First-principles data

[r²SCAN+SOC] orthorhombic Mo6 Ti1 (100) (space group Fmmm), 7.8 Å film: DOS near EF (about ±0.2 eV) = 0.924 states/eV per atom